Computed values

4H-SiC [P63mc], F on C's site next to Sc on Si's site, 4H polytype, charge 0, C1 but nearly Cs symmetry, atom: the defect's F, with 1 Si and 1 Sc as neighbours / r²SCAN / on-site force constant (stiffest axis, with all other atoms held): 34.7 eV/Å² / on-site force constant (middle axis, with all other atoms held): 5.60 eV/Å² / on-site force constant (softest axis, with all other atoms held): 2.48 eV/Å²
wurtzite AlN [P63mc], Si on Al's site next to Ti on Al's site, charge +1, C1 symmetry, atom: the defect's Si, with 4 N as neighbours / r²SCAN / on-site force constant (stiffest axis, with all other atoms held): 33.8 eV/Å² / on-site force constant (middle axis, with all other atoms held): 31.2 eV/Å² / on-site force constant (softest axis, with all other atoms held): 29.7 eV/Å²
cubic Y$_2$O$_3$ [Ia$\bar{3}$], aluminum substitutional on yttrium, charge 0, C2 symmetry, atom: the defect's Al, with 4 O as neighbours / r²SCAN / on-site force constant (stiffest axis, with all other atoms held): 17.3 eV/Å² / on-site force constant (middle axis, with all other atoms held): 16.4 eV/Å² / on-site force constant (softest axis, with all other atoms held): 15.7 eV/Å²
hexagonal BN, carbon substitutional on boron adjacent to a carbon substitutional on nitrogen, at the measured lattice, charge -1, C2v symmetry, atom: the other of the defect's two C, with 1 C and 2 B as neighbours / r²SCAN / on-site force constant (stiffest axis, with all other atoms held): 60.7 eV/Å² / on-site force constant (middle axis, with all other atoms held): 59.4 eV/Å² / on-site force constant (softest axis, with all other atoms held): 7.43 eV/Å²
monoclinic ZrO$_2$ [P2$_1$/c], lithium substitutional on zirconium, charge -3, C1 symmetry, atom: the defect's Li, with 4 O as neighbours / r²SCAN / on-site force constant (stiffest axis, with all other atoms held): 3.71 eV/Å² / on-site force constant (middle axis, with all other atoms held): 1.98 eV/Å² / on-site force constant (softest axis, with all other atoms held): 1.44 eV/Å²
zinc-blende AlAs, silicon substitutional on aluminum, charge +1, Td symmetry, atom: the defect's Si, with 4 As as neighbours / r²SCAN / on-site force constant (stiffest axis, with all other atoms held): 12.2 eV/Å² / on-site force constant (middle axis, with all other atoms held): 12.2 eV/Å² / on-site force constant (softest axis, with all other atoms held): 12.2 eV/Å²
alpha-GaN, scandium substitutional on gallium adjacent to the nitrogen self-interstitial, charge +1, Cs symmetry, atom: the defect's N, with 1 N, 1 Ga and 1 Sc as neighbours / r²SCAN / on-site force constant (stiffest axis, with all other atoms held): 67.5 eV/Å² / on-site force constant (middle axis, with all other atoms held): 16.6 eV/Å² / on-site force constant (softest axis, with all other atoms held): 2.15 eV/Å²
ferroelectric orthorhombic HfO$_2$, nitrogen substitutional on oxygen adjacent to a tantalum substitutional on hafnium, charge 0, at a 4-fold site of O, C1 symmetry, atom: the defect's N, with 1 Ta, 3 Hf and 4 O as neighbours / r²SCAN / on-site force constant (stiffest axis, with all other atoms held): 26.3 eV/Å² / on-site force constant (middle axis, with all other atoms held): 20.2 eV/Å² / on-site force constant (softest axis, with all other atoms held): 14.5 eV/Å²